Simulation summary

Mg2IrAl3 (P63/mmc); r²SCAN; interband imaginary permittivity ε″ at 0.5 eV 58; interband imaginary permittivity ε″ at 0.75 eV 42; interband imaginary permittivity ε″ at 1 eV 28; interband imaginary permittivity ε″ at 1.25 eV 20; interband imaginary permittivity ε″ at 1.5 eV 18; interband imaginary permittivity ε″ at 2 eV 18
KNa2IrBr6 (R3, rhombohedral); r²SCAN+rVV10; density of states effective mass for electrons 12 m_0; 300 K effective density of conduction-band states N_C 1e+21 cm^-3; energy difference between the first and second conduction bands 0.01 eV; hole mass 3.2 m_0; DOS effective mass m*_DOS (holes) 11 m_0; N_v at room temperature 8.6e+20 cm^-3
RhPd6Zn5 (Cmmm, orthorhombic); r²SCAN; electric field gradient V_zz at Rh 1.95 ×10²¹ V/m²; EFG asymmetry parameter η at the Rh site 0.11
CuAgAl (C2/m, monoclinic); r²SCAN; absorption cross section per particle volume (C_abs/V) for a small sphere immersed in water, 400 to 700 nm 15 μm²/μm³; absorption cross section per particle volume (C_abs/V) for a small sphere immersed in water, 700 to 1350 nm 4.9 μm²/μm³
elpasolite Cs2NaYBr6 (Fm-3m, cubic); r²SCAN+rVV10; Pugh's ratio B/G 1.76; v_l 3.01 km s⁻¹; shear-wave speed c_s 1.71 km s⁻¹; Debye sound velocity v_D 1.90 km s⁻¹; Debye temperature 173 K; lower limit of lattice thermal conductivity 0.33 W/m-K
BaIr2PdGa4 (R-3m, rhombohedral); r²SCAN; interband imaginary permittivity ε″ at 0.5 eV 45; interband imaginary permittivity ε″ at 0.75 eV 30; interband imaginary permittivity ε″ at 1 eV 30; interband imaginary permittivity ε″ at 1.25 eV 26; interband imaginary permittivity ε″ at 1.5 eV 26; interband imaginary permittivity ε″ at 2 eV 15
C16H16I2O14Zn2 (C2, monoclinic); r²SCAN+rVV10; average volume of zinc atoms by Bader partitioning 9.3 Å³; average volume of hydrogen atoms by Bader partitioning 3.3 Å³; average volume of carbon atoms by Bader partitioning 8.9 Å³; average volume of oxygen atoms by Bader partitioning 16.7 Å³; average volume of iodine atoms by Bader partitioning 48.0 Å³
Mg(HF)2(AsF6)2 (P-1, triclinic); HSE06; calculated bandgap energy 7.96 eV
Nb3W2Mo3 (Immm, orthorhombic); r²SCAN; mean atomic volume 16.4 A^3/atom
K4AuBr3 (Cmmm, orthorhombic); r²SCAN+rVV10; elastic stiffness constant C44 4.4 GPa; elastic stiffness constant C55 19.7 GPa; elastic stiffness constant C66 4.6 GPa
Ca5Zn2In (I4/mcm, tetragonal); r²SCAN; free-carrier plasma frequency 3.08 eV; Fermi-surface rms average of v_F 4.06 ×10⁵ m/s; resistivity–mean free path product (ρλ) 22.3 ×10⁻¹⁶ Ω m²; smallest principal plasma frequency 2.54 eV; maximum plasma frequency 3.32 eV; resistivity × MFP along the best axis 19.2 ×10⁻¹⁶ Ω m²
La3Cu2Zn4 (C2/m, monoclinic); r²SCAN; nearest-neighbour bond length d(Cu–Zn) 2.45 Å; nearest-neighbour bond length d(La–Cu) 2.91 Å; nearest-neighbour bond length d(La–Zn) 3.02 Å
YPtCrO6 (P-31c); r²SCAN; nearest-neighbour bond length d(Cr–O) 1.88 Å; nearest-neighbour bond length d(Pt–O) 1.98 Å; nearest-neighbour bond length d(Y–O) 2.29 Å
Fr2CuCl5 (I4mm); r²SCAN+rVV10; Cu 3d electron count per atom (filled states) 9.3; Cu 3d-band center vs. VBM (occupied states) -3.01 eV; Cl 3p electron count per atom (filled states) 5.5; Cl 3p-band center vs. VBM (occupied states) -1.87 eV
ScHfPd2Al4 (Amm2, orthorhombic); r²SCAN; Al 3p electron count per atom (filled states) 2.3; occupied Al 3p band center relative to the Fermi level -3.22 eV
CsRbTlSb (Imm2, orthorhombic); r²SCAN+rVV10; Tl 6p electron count per atom (filled states) 1.9; Sb 5s electron count per atom (filled states) 1.7; Sb 5s-band center vs. VBM (occupied states) -8.39 eV; Sb 5p electron count per atom (filled states) 4.0; Sb 5p-band center vs. VBM (occupied states) -1.43 eV
MgMnPt2 (P4/mmm, tetragonal); r²SCAN; largest sphere-integrated spin magnetisation 4.09 Bohr magnetons
HfVPd14 (P4/mmm); r²SCAN; free-carrier plasma frequency 3.81 eV; Fermi-surface rms average of v_F 2.84 ×10⁵ m/s; resistivity–mean free path product (ρλ) 11.5 ×10⁻¹⁶ Ω m²; smallest principal plasma frequency 3.32 eV; maximum plasma frequency 4.03 eV; resistivity × MFP along the best axis 10.4 ×10⁻¹⁶ Ω m²
Mn2SnS6 (C2/m, monoclinic); r²SCAN+rVV10; in-plane m_e* 1.3 m_0; density of states effective mass for electrons 4.3 m_0; 300 K effective density of conduction-band states N_C 2.2e+20 cm^-3; ΔE to next CB (same spin) 0.06 eV; hole mass 1.2 m_0; hole effective mass parallel to the layers 2.7 m_0
Nb2Se3 (C2/m, monoclinic); r²SCAN; free-carrier plasma frequency 1.67 eV; Fermi-surface rms average of v_F 2.47 ×10⁵ m/s; resistivity–mean free path product (ρλ) 48.1 ×10⁻¹⁶ Ω m²; smallest principal plasma frequency 1.19 eV; maximum plasma frequency 1.93 eV; resistivity × MFP along the best axis 36.3 ×10⁻¹⁶ Ω m²
Cs4Rb2ZnCoO5 (Cm, monoclinic); r²SCAN+U shifted to the HSE06 gap; calculated offset of the absorption onset above the band gap 0.33 eV; absorption threshold for vertical transitions at α = 10 μm⁻¹ 3.96 eV; direct optical absorption coefficient α at λ = 589 nm 0.00 per μm; ideal solar cell efficiency for a 0.5 μm thick absorber with direct absorption only 4.4 %
Ba2SiTe4 (P21/m, monoclinic); r²SCAN+rVV10 shifted to the HSE06 gap; calculated offset of the absorption onset above the band gap 0.12 eV; absorption threshold for vertical transitions at α = 10 μm⁻¹ 2.84 eV; direct optical absorption coefficient α at λ = 589 nm 1.2 per μm; ideal solar cell efficiency for a 0.5 μm thick absorber with direct absorption only 20.8 %
Sr2AuNpS5 (Cmc21, orthorhombic); r²SCAN; nearest-neighbour bond length d(Au–S) 2.35 Å; nearest-neighbour bond length d(Np–S) 2.65 Å; nearest-neighbour bond length d(Sr–S) 3.02 Å
Ba4Ga6O12S (I-43m); r²SCAN; electric field gradient V_zz at S 0.00 ×10²¹ V/m²
Sr5Mg4Al (P4/mmm, tetragonal); r²SCAN; interband imaginary permittivity ε″ at 0.5 eV 59; interband imaginary permittivity ε″ at 0.75 eV 21; interband imaginary permittivity ε″ at 1 eV 14; interband imaginary permittivity ε″ at 1.25 eV 13; interband imaginary permittivity ε″ at 1.5 eV 11; interband imaginary permittivity ε″ at 2 eV 13
RbCuMgCl6 (C2, monoclinic); HSE06; calculated bandgap energy 1.38 eV
Sc5InGa3 (P63/mcm, hexagonal); r²SCAN; mean atomic volume 20.4 A^3/atom
Cs4AgI3 (Cmmm, orthorhombic); r²SCAN+rVV10; m_e*[001] 0.54 m_0; m_e*[100] 1.2 m_0; effective mass of electrons along the crystallographic b axis 2.4 m_0
C12H16AgBF4N4O2 (P-4); r²SCAN+rVV10; elastic shear modulus 5.7 GPa; elastic modulus 15.3 GPa; Poisson's ratio σ 0.33; crystallographic density D_x 1.82 g/cm³; bulk modulus 15.4 GPa; A^U 2.1
K2CdPo2 (Ibam, orthorhombic); r²SCAN+rVV10; electric field gradient V_zz at K -0.69 ×10²¹ V/m²; EFG asymmetry parameter η at the K site 0.82; magnitude of C_Q(K) 1.00 MHz; position of the highest-frequency peak in the potassium NQR spectrum 0.554 MHz; electric field gradient V_zz at Cd 0.56 ×10²¹ V/m²; EFG asymmetry parameter η at the Cd site 0.59
Ba3AsN (Pnma); r²SCAN+rVV10; E(VB) − E(VB−1) 0.00 eV
V3Mn4Al (Pmmm); r²SCAN; ε′(633 nm) 6.4; ε″(633 nm) 23